First-principles data

* gaseous WCl5(NiPr2), name: pentachloro(diisopropylamido)tungsten: ωB97M-V without VV10//ωB97X-D3(BJ) dipole moment 6.49 D
* gaseous Fe(C5H4F)2 (C5H4F has SMILES Fc1cc[cH-]c1), from the crystal with space group P21/c, 4 formula units per primitive cell: rev-vdW-DF2 dipole moment 2.54 D, lowest harmonic wavenumber 35 cm-1, mean Fe-C bond length 2.031 Å
* gaseous Mo(OSiF(OSiH3)2)(OH)Cl4: ωB97X-D3(BJ) dipole moment 2.56 D
* gaseous Ti(CH3)Cp2Cl: ωB97X-D3(BJ) dipole moment 3.89 D